At the r²SCAN+D3(BJ) level, Mg2NiBr6 in C2/m (remark: doubtful) shows a hole mass (harmonic mean over directions) of 1.065 m_e.